Calculated properties

With PBEsol + defect scattering theory, we obtain for a Pd-on-Co substitution in cubic CoSi2 (Fm-3m, No. 225) (remark: not checked against measurements) a Δρ0/c in the dilute limit of 3.64 μΩ cm per at.%.
With LAK + defect scattering theory, we obtain for off-center O on Si's site in TaSi2 (P6222) (remark: not checked against measurements; another form has nearly the same energy) an isotropic average of the dilute-limit defect resistivity per at.% of 49.5 μΩ cm per at.%.
With PBEsol + defect scattering theory, we obtain for an Al antisite on the Zr site in hexagonal Zr4Al3 (P6/mmm, No. 191) (Zr sublattice, 2d sites) (remark: not checked against measurements) an isotropic average of the dilute-limit defect resistivity per at.% of 21.3 μΩ cm per at.%.
With LAK + defect scattering theory, we obtain for a vacancy on the Cu sublattice in monoclinic CuAl (C2/m, No. 12) (the 4i Cu position whose shortest interatomic distance is 2.38 Å, to Al, lattice parameter β = 125°) (remark: not checked against measurements) an isotropic average of the dilute-limit defect resistivity per at.% of 3.32 μΩ cm per at.%.